First-principles data

formula & space group & case & functional & remark & result \\
\hline
CuAl2-type dichromium boride & - & Ti_{Cr}, 1 in every 16 substituted & DFT (PBEsol) & - & density of states N(E) averaged over approximately E_F ± 0.4 eV 0.804 states/eV per atom \\
Sr₃Pd₂Al₉ & Immm & - & HISS & - & density of states N(E) averaged over approximately E_F ± 0.4 eV 0.301 states/eV per atom \\
ZrTiSe₄ & P2/m & Rh_{Zr}, 1 in every 4 substituted & r2SCAN meta-GGA & - & density of states N(E) averaged over approximately E_F ± 0.4 eV 0.246 states/eV per atom \\
ZrPdIn₅ & P4/mmm & - & r2SCAN meta-GGA & - & density of states N(E) averaged over approximately E_F ± 0.4 eV 0.427 states/eV per atom \\
Au₆In & P4/mmm & Cd_{In}, 1 in every 4 substituted & DFT (PBEsol) & doubtful: the k-mesh, or the interpolation on it, may be too coarse & density of states N(E) averaged over approximately E_F ± 0.4 eV 0.309 states/eV per atom \\
Ta₂Sn₂S₇Se & P3m1 & Sb_{S} (site 1 of 7), 1 in every 28 substituted & optB88-vdW & - & density of states N(E) averaged over approximately E_F ± 0.4 eV 0.351 states/eV per atom \\
Sc₂ZrAlSi & P4/mmm & - & DFT (PBEsol) & - & density of states N(E) averaged over approximately E_F ± 0.4 eV 0.538 states/eV per atom; Hill shear modulus 47.44 GPa; Young's modulus E in the Hill approximation 117.8 GPa; elastic modulus C11 201.4 GPa; elastic modulus C12 5.97 GPa; elastic modulus C13 8.36 GPa \\
La₆IrP₂Se₃ & P1̄ & neutral Hᵢ, 36-atom supercell & SOGGA & - & density of states N(E) averaged over approximately E_F ± 0.4 eV 0.494 states/eV per atom \\
Hf₂Ge & P6̄2m & neutral Hᵢ, 27-atom supercell & r²SCAN+SOC & - & density of states N(E) averaged over approximately E_F ± 0.4 eV 0.388 states/eV per atom \\
Zr₂AlFe₇Au₂ & Pm & distant pair & DFT-LDA & - & density of states N(E) averaged over approximately E_F ± 0.4 eV 0.946 states/eV per atom; degree of spin polarisation around E_F -36.71 %; total spin moment m_s of the cell 25.93 Bohr magnetons; largest atomic spin magnetic moment 2.097 Bohr magnetons \\
IrNiSi & P4/nmm & neutral V_{Ir}, 24-atom supercell & DFT (PBEsol) & - & density of states N(E) averaged over approximately E_F ± 0.4 eV 0.701 states/eV per atom \\
BaNi₃Ge₂ & P6₃/mmc & - & DFT (PBEsol) & - & density of states N(E) averaged over approximately E_F ± 0.4 eV 0.654 states/eV per atom \\
Zr5Ge4 & P63/mcm & Sc substituting for Zr (8-fold site), 1 in 20 & r2SCAN meta-GGA & - & density of states N(E) averaged over approximately E_F ± 0.4 eV 0.531 states/eV per atom \\
Pd4Te & P-421c & - & TM & - & density of states N(E) averaged over approximately E_F ± 0.4 eV 0.456 states/eV per atom \\
Ti₂CN & P1̄ & neutral V_{C} (site 1 of 2), 24-atom supercell & DFT (PBEsol) & - & density of states N(E) averaged over approximately E_F ± 0.4 eV 0.342 states/eV per atom \\
BaCuAs & P6₃/mmc & neutral As_{Cu}, 24-atom supercell & r2SCAN meta-GGA & - & density of states N(E) averaged over approximately E_F ± 0.4 eV 0.162 states/eV per atom \\